| Compound | System | Theory | Remark | (+/0) donor level below the conduction band [eV] | (0/−) acceptor level below the conduction band [eV] | (+/0) donor level above the valence band [eV] | (0/−) acceptor level above the valence band [eV] |
|---|---|---|---|---|---|---|---|
| nitrogen incorporated in place of oxygen in an amorphous InGaZnO4 network quenched at 3 kelvin per picosecond | host O site with Ga/Zn/In/In neighbours originally at 1.85/1.96/2.16/2.38 Å | HSE06 | a learned potential made the glass; not checked against measurements, and a related check on crystals missed; a single hole may be bound too weakly; one site in one model | 0.85 | 1.72 | 1.71 | 0.83 |